DFT results

When BaIn2Sb (P4mm) is calculated with HSE06, the calculated energy band gap is 0.0 eV.